Calculated properties

HSE06-D3(BJ)//r2SCAN+rVV10 run on bare a-HfO₂ slab, etch step *Hf + *OH + HCl(g) → *Hf-Cl + H2O(g) (HCl turning OH into H2O; once the site has reacted with 1 HCl), simulation cell with a 1.19 nm² cross-section parallel to the surface (remark: not checked against measurements; one patch of a glass that a learned potential made) finished: adsorption energy of the unreacted molecule (negative = exothermic) = -0.49 eV, ΔE_rxn (separated reactants → separated products) = 0.06 eV, E(adsorbed products) − E(separated reactants) = -0.28 eV, product desorption energy = 0.34 eV
HSE06-D3(BJ)//r2SCAN+rVV10 with a ωB97M-V cluster correction run on (2×1)-reconstructed Si₀.₅Ge₀.₅(100) surface with each dimer atom terminated by one hydrogen atom, etch step (*Ge)2(*GeH)SiH + HF(g) → (*Ge)(*GeH)SiHF + *GeH (HF breaking the Si-Ge back bond), site: Si, initial bonds: H 1.49 Å, Ge 2.38 Å, Ge 2.39 Å, Ge 2.45 Å, bond broken: 2.39 Å, cell area: 1.22 nm² (remark: not checked against measurements; one random arrangement of the alloy) finished: adsorption energy of the pre-reaction complex (negative if exothermic) = -0.19 eV, E(product) − E(separated reactants) = -0.48 eV
HSE06-D3(BJ)//r2SCAN+rVV10 run on otherwise H-covered Si(001)-2×1, reaction SiH4(g) → SiH3* + H* (dissociative adsorption) at the two atoms of one dimer (bare Si and bare Si), 2.36 nm² cell (remark: not checked against measurements) finished: precursor-state adsorption energy before reaction (negative = bound) = -0.41 eV, energy of the product relative to the separated reactants = -2.45 eV
r2SCAN+rVV10 run on β-phase Si₃N₄(0001) with surface group densities of 6.0 nm⁻² (NH₂) and 6.0 nm⁻² (NH), reaction Ru(chd)(CO)3 → Ru(chd)(CO)2* + CO (neutral ligand's displacement; chd = 1,3-cyclohexadiene), cell cross-section 1.50 nm² parallel to the surface (remark: not checked against measurements) finished: precursor-state adsorption energy before reaction (negative = bound) = -0.59 eV, ΔE_rxn from the separated reactants to the separated products = 0.49 eV, E_rxn at the most stable site found (separated products vs. separated reactants) = 0.39 eV, reaction energy excluding product desorption (separated reactants to adsorbed products) = 0.36 eV, desorption energy of the gaseous product = 0.13 eV
rev-vdW-DF2//r2SCAN+rVV10 run on α-cristobalite SiO₂(101) surface with 4.9 single silanols/nm², etch step (*O)3Si(CF3) + HF(g) → (*O)2SiF(CF3) + *OH (HF breaking the Si-O back bond), computational cell spanning 1.63 nm² in the surface plane (remark: not checked against measurements) finished: adsorption energy of the pre-reaction complex (negative if exothermic) = -0.46 eV, E(product) − E(separated reactants) = -0.33 eV, reaction energy from separated reactants to product at the most favorable site found = -0.39 eV
r2SCAN+rVV10 run on otherwise clean AlAs(110) surface, reaction AsH3(g) + CH3* → AsH2* + CH4(g) (exchange with a surface group; the molecule's H atom bonds to the surface group's C atom, and the rest of the molecule stays on the surface) at a surface Al atom, neighbouring As site occupied by H, cell area 1.36 nm² (remark: not checked against measurements) finished: precursor-state adsorption energy before reaction (negative = bound) = -0.93 eV, ΔE_rxn from the separated reactants to the separated products = -0.44 eV, reaction energy excluding product desorption (separated reactants to adsorbed products) = -0.71 eV, desorption energy of the gaseous product = 0.27 eV
RPBE//r2SCAN+rVV10 run on bare bixbyite In2O3(111), ligand transfer O* + SiF4 → O-SiF3* + F*, which hands F to a top In atom (originally bonded to 5 O), 1.78 nm² cell (remark: not checked against measurements) finished: adsorption energy of the unreacted molecule (negative = exothermic) = -0.01 eV
RPBE//r2SCAN+rVV10 run on clean Si(001)-2×1 with one Ga atom at the nearest top-layer site of the same type, not bonded to the site, reaction GeH4(g) → GeH3* + H* (dissociative adsorption) at the two atoms of one dimer (bare Si and bare Si), cell cross-section 2.36 nm² parallel to the surface (remark: not checked against measurements) finished: precursor-state adsorption energy before reaction (negative = bound) = 0.04 eV, energy of the product relative to the separated reactants = -1.81 eV
rev-vdW-DF2//r2SCAN+rVV10 run on (100) face of β-ZrF₄, ligand transfer F* + CCl4 → Cl* + CFCl3, which hands Cl to a top Zr atom (originally bonded to 6 F), simulation cell with a 1.54 nm² cross-section parallel to the surface (remark: not checked against measurements) finished: adsorption energy of the unreacted molecule (negative = exothermic) = -0.35 eV, ΔE_rxn (separated reactants → separated products) = 0.11 eV, E(adsorbed products) − E(separated reactants) = 0.16 eV, product desorption energy = -0.05 eV
HSE06-D3(BJ)//r2SCAN+rVV10 run on H-covered Ge(110) surface, apart from the reacting sites, reaction GeH4(g) → GeH3* + H* (dissociative adsorption) at two bonded surface atoms (bare Ge and bare Ge), cell cross-section 1.36 nm² parallel to the surface (remark: not checked against measurements) finished: precursor-state adsorption energy before reaction (negative = bound) = -0.45 eV, energy of the product relative to the separated reactants = -1.90 eV
r2SCAN+rVV10 run on m-ZrO₂(1̄11) surface hydroxylated with 4.5 bridge-bonded OH per nm², reaction O-H* + BCl3 → O-BCl2* + HCl (first ligand exchange), cell cross-section 1.33 nm² parallel to the surface (remark: not checked against measurements) finished: precursor-state adsorption energy before reaction (negative = bound) = -2.32 eV, E_rxn at the most stable site found (separated products vs. separated reactants) = -2.38 eV
rev-vdW-DF2//r2SCAN+rVV10 run on hydroxylated α-Al2O3(0001), with 15.3 bridging OH per nm², reaction O-AlMeCl* + H2O → O-AlCl(OH)* + CH4 (co-reactant's ligand exchange; following O-H* + AlMe2Cl → O-AlMeCl* + CH4; the grafted Al is bonded to one O and two OH of the surface), 1.37 nm² cell (remark: not checked against measurements) finished: precursor-state adsorption energy before reaction (negative = bound) = -0.63 eV, ΔE_rxn from the separated reactants to the separated products = -1.81 eV, reaction energy excluding product desorption (separated reactants to adsorbed products) = -1.98 eV, desorption energy of the gaseous product = 0.17 eV